crystal	system	method	remark	result
polar orthorhombic (Pca21) Hf0.5Zr0.5O2 with Te on 6.25% of the cation sites	stress-free, one quasi-random Hf15Zr15Te2O64 cell	r²SCAN	not checked against measurements	tr(ε∞)/3 5.00
gaseous germanium tetrachloride (GeCl4)	Ge atom (bonded to 4 Cl), molecule in vacuo	PBEsol ΔSCF on r2SCAN+rVV10 geometries	a 3p hole stands in for the 3d one	Ge 3d5/2 XPS binding energy on the vacuum scale with single-line experimental calibration 39.26 eV; germanium 3d5/2 core-electron binding energy shift (ΔCEBE) from Ge bonded to 4 H in gaseous GeH4 2.41 eV
gaseous RhH2F	name: fluorodihydridorhodium	PBE0-D3(BJ)//ωB97X-D3(BJ)	not checked against measurements; a species has a lower, rearranged form; a ground state's spin is unsure	adiabatic ionization energy (AIE) including structural rearrangement of the cation 9.26 eV
Al/Mo(110), single adatom at a close-packed step	-	r2SCAN+rVV10	this method missed its lab check on barriers; the slab's magnetism may be an artefact	upper-terrace diffusion barrier (hopping) 0.517 eV; activation energy for adatom hopping along the foot of the step 0.504 eV; interlayer hopping barrier Ea, upper step edge → lower terrace 1.016 eV; ESB for a descending hop (descent transition state relative to terrace transition state) 0.697 eV; Ea for step descent by exchange (initial state at the upper step edge) 1.088 eV; Schwoebel barrier for exchange at the step edge (descent saddle less terrace saddle) 0.770 eV
gaseous [MgH2]2	-	PBE0-D3(BJ)	-	total dipole moment 0.03 D; HOMO level -7.40 eV; computed E_gap (HOMO-LUMO) 5.72 eV; E_ZPVE 60.9 kJ/mol; S⦵(298 K) 272 J/(mol K); harmonic vibrational frequency of the most intense IR band 1241 cm^-1
the reaction C2H6* → C2H5* + H* on Si-terminated C54-TiSi2(111)	-	harmonic transition-state theory on optB88-vdW//rev-vdW-DF2	the same calculation in rev-vdW-DF2 missed its lab check on barriers	log10 k_fwd (s⁻¹) at 200 °C -3.2; log10 k_fwd (s⁻¹) at 300 °C -0.8; log10 k_fwd (s⁻¹) at 400 °C 0.9; log10 kb (s⁻¹ per site, unit coverages) at 300 °C 2.1; log10 γ at 300 °C, γ = reaction probability per gas-surface collision -12.4
dissociation step *Ir(C2H4)2 → *Ir(C2H4) + *C2H4 on the (111) facet of Ir	-	r2SCAN+rVV10//rev-vdW-DF2	this method puts whole depositions too far uphill	energy change of the surface reaction, each species adsorbed on its own -0.21 eV
free-standing (100) slab of tetragonal (P42/nmc) ZrO2 with 8 cation layers	indexing cell: 3.6 × 3.6 × 5.2 Å, in-plane lattice: relaxed, reference area: as cut, surfaces: bare	one-shot HSE06 on r2SCAN+rVV10 orbitals and geometries	not checked against measurements; the film left that phase as it relaxed, and what it became depends on the search; the k-mesh can miss a band edge	average ionization potential of the two surfaces 7.61 eV; χ (mean of both faces) 2.02 eV; computed bandgap energy (counting any surface states) 5.6 eV
amorphous SiO2 with 4.1 OH per 100 Å² of surface	HfCl4 adsorbed on a full inhibitor layer of 1,3-diisopropylimidazol-2-ylidene (bound by IiPr + H* → C9H17N2*; 0.7 per nm²), A = 1.45 nm², P = 10 Pa	transition-state theory on optB88-vdW//r2SCAN+rVV10	not checked against measurements; one patch of a glass that a learned potential made; the slab has a lower form; with estimated vibrations	log10 of the equilibrium fractional coverage by the intact molecule at 250 °C, ignoring reactions 0.0
gaseous CFBr2	name: dibromofluoromethyl radical	binary-encounter-Bethe (BEB) theory on Hartree-Fock orbitals with an ωB97M-V threshold	not checked against measurements	peak value of the total electron ionisation cross-section Q_ion 9.85 Å²; E(σ_max) for electron-impact ionization 73 eV
clean Cu(111) vs. amorphous SiO2 with 4.1 OH/nm²	initial uptake of tetrakis(tert-butoxo)hafnium after the inhibitor butylphosphonic acid (100 Pa; a layer with a one-molecule gap in each cell wherever it stays), at 10 Pa precursor	transition-state theory on r2SCAN+rVV10 (no better than guessing on published processes)	this method missed its lab check on sticking probabilities; first steps on ideal surfaces, not a film's selectivity; one patch of a glass that a learned potential made; the limits are for a further step that takes 1 s or no time; the slab has a lower form; this approach missed its lab check on selectivity; uptake on Cu(111) is rough; uptake on SiO2 may be too high	lower estimate of log10 of the relative uptake rate, Cu(111) vs. SiO2, at T = 150 °C -39.5; lower estimate of log10 of the relative uptake rate, Cu(111) vs. SiO2, at T = 250 °C -33.7; lower estimate of log10 of the relative uptake rate, Cu(111) vs. SiO2, at T = 350 °C -29.8; upper limit of the common logarithm of the uptake rate on Cu(111) divided by that on SiO2, 150 °C -34.2; upper limit of the common logarithm of the uptake rate on Cu(111) divided by that on SiO2, 250 °C -29.3; upper limit of the common logarithm of the uptake rate on Cu(111) divided by that on SiO2, 350 °C -25.9
In-Ga-Zn oxide (amorphous, 5:1:3 metal atomic ratio)	O atom (bonded to 3 In; 2.62 Å from the defect) at an O vacancy holding one H (charge +1; as H on metal; the missing O was bonded to 3 In and 1 Zn; nearest metals Zn at 1.6 Å, In at 2.1 Å, In at 2.6 Å, Zn at 3.0 Å and In at 3.0 Å)	LAK on r2SCAN geometries	such values missed their lab check; a learned potential made the glass	¹⁷O C_Q 4.12 MHz